With r2SCAN with a full core hole, we obtain for an O atom (neighbours Zn at 1.96 Å (which has 4 O), Ga at 2.03 Å (5 O), In at 2.13 Å (5 O), In at 2.29 Å (6 O); 2.71 Å from the defect) at an O vacancy (charge +2; the missing O was bonded to 1 In, 1 Ga and 2 Zn; nearest metals Zn at 2.2 Å, Zn at 2.4 Å, In at 2.4 Å, Ga at 3.0 Å and In at 3.6 Å) in amorphous-phase InGaZnO₄ (broadening of 1 eV, energy axis shifted so the ZnO peak matches experiment) (remark: not checked against measurements; a learned potential made the glass; includes a lasting rearrangement of the glass) a X-ray absorption cross-section σ at O K-edge peak 1 of 3 of 1.14 Mb, a maximum cross-section σ_max of O K-edge absorption peak 2 of 3 of 0.54 Mb and an O K-edge XAS peak height (absolute cross section, 3rd of 3 peaks) of 0.60 Mb.